Formula	Symmetry	Case	lab value	Theory	Remark	Result
AgCu3	P4/mmm, #123	Au at the Cu position (site 1 of 2), 16.7% Au-doped, under -2% (001) epitaxial strain	-	DFT-PBEsol	-	lattice constant a 3.632 Å; lattice constant c 4.019 Å; mean distance from the doped site to its 12 nearest neighbours 2.662 Å; change in volume per atom 5.651 %
Fe2AsCl	P4mm, #99	ultrathin sheet, N = 3 layers	-	PBE+D3(BJ)	-	mean distance to the nearest neighbour 2.432 Å; height between the outermost atoms 15.47 Å; mean spacing of the layers 6.003 Å
NaCl-type LaAs	-	(0 0 1)-oriented surface, film thickness 12.4 Å	-	PET-OMAD-S (machine-learned potential)	-	surface energy 0.47 J/m²
Nb4CN3	Cmm2, #35	-	-	DFT (LDA)	doubtful: the average over energy may be far from the value at the Fermi level itself, and can even change the other way	density of states within about 0.4 eV of the Fermi level 0.340 states/eV per atom
ordered TiSi0.5Ge0.5	Cmmm, #65	-	-	TPSS	-	density of states within about 0.4 eV of the Fermi level 0.605 states/eV per atom
beta-tin Si	I41/amd	neutral Si interstitial, 32-atom cell	-	PBE+D3(BJ)	-	density of states within about 0.4 eV of the Fermi level 0.345 states/eV per atom
SnZrGe4Si2O16	Cm, #8	-	-	DFT-PBEsol	-	formation energy -2.17 eV per atom
Si2CGe	R3m, #160	neutral Ge vacancy, supercell size: 28 atoms, reference: pure elements	-	PET-OMAD-S (machine-learned potential)	-	formation energy -0.78 eV
ordered In0.5Ga0.5N	Cm, #8	Fe at the Ga position (site 1 of 3), 1 in every 9 substituted	-	DFT-PBE	-	net spin moment of the cell 4.99 μB; largest spin moment on one atom 3.393 μB
Cd3SSe2	Cmc2_1, #36	(1 1 0)-oriented surface, film thickness 12.7 Å	-	LAK	-	ionization energy 6.24 eV
Fe2SrAs2	I4/mmm, #139	(1 0 1)-oriented surface, film thickness 3.8 Å	-	DFT (LDA)	-	largest spin moment on one atom 2.025 μB
Bi2Te3	R-3m	-	band gap = 0.13 eV (298 K)	PBE+D3	-	computed band gap 0.24 eV
InSc2YN4	C2/m, #12	neutral N vacancy (next to 2 In, 3 Sc and 1 Y), 32-atom supercell	-	DFT-PBE	-	mean outward shift of the defect site's first shell of neighbours 0.062 Å; largest shift of a host atom 0.164 Å
InZnScO4	R3m, #160	Pb at the Sc position, 1 in every 4 substituted	-	DFT-PBEsol	doubtful	net spin moment of the cell 0.120 μB; largest spin moment on one atom 0.020 μB
InGaSb2	P3m1	-	-	PET-OMAD-S (machine-learned potential)	-	volume 31.5 Å³ per atom
Ge3Si3N8	Imm2	In substituting for Ge (4-fold site), 1 in 6	-	DFT-r2SCAN	-	substitution energy 2.86 eV
ordered GaTe0.5Se0.5	R3m, #160	ultrathin sheet, 1-layer	-	revPBE+D3(BJ)	doubtful	ionization energy 4.96 eV
AgTe2Se	I4/mmm, #139	-	-	PET-OMAD-S (machine-learned potential)	-	formation energy -0.03 eV per atom
Ti3LaSi4	Pm, #6	Sb at the Si position (site 3 of 4), Sb doping level: 25%	-	DFT-r2SCAN	-	lattice constant a 5.389 Å; lattice constant b 3.869 Å; mean distance from the doped site to its 9 nearest neighbours 2.910 Å
MoPBr	R3m, #160	-	-	PBE+D3(BJ)	-	density of states within about 0.2 eV of the Fermi level 0.178 states/eV per atom; mean Fermi velocity 3.172 10⁵ m/s
AlYO3	-	(11-20)-cut slab, film thickness ~11 Å, plane indexed on the ordered lattice, Se replacing the outermost O atoms	-	HSE06@PBE	-	ionization energy 7.64 eV
SnHfGe2O8	I-4, #82	neutral interstitial H, supercell size: 24 atoms, reference: pure elements	-	DFT-r2SCAN	doubtful: it includes the strain energy of another functional's geometry	formation energy 1.74 eV
VGaC2	P6_3mc, #186	-	-	DFT-PBEsol	-	bulk modulus 172 GPa
WMgSrBaO6	F-43m, #216	-	-	HSE06@PBE	-	computed widest gap near the Fermi level 4.604 eV; computed gap between filled and empty levels 4.604 eV